{"formula": "InAsSe", "sg": "Pnma", "case": "holes", "xc": "r2SCAN + spin-orbit coupling", "remark": "The undoped crystal's own electrons and holes change the coefficient by 10 μV/K or more up to 10¹⁸ per cm³ at 900 K, and the second set's often at heavier doping and lower temperature too. Those values hang on the gap, and on giving electrons and holes the same relaxation time. r2SCAN usually makes a gap too narrow. HSE06 gives these bands a gap of 1.22 eV", "Seebeck coefficient at 600 K (doping 1e+18 per cm³) [μV/K]": 642, "Seebeck coefficient at 600 K (doping 1e+19 per cm³) [μV/K]": 445, "Seebeck coefficient at 600 K (doping 1e+20 per cm³) [μV/K]": 255, "Seebeck coefficient at 600 K (doping 1e+21 per cm³) [μV/K]": 87}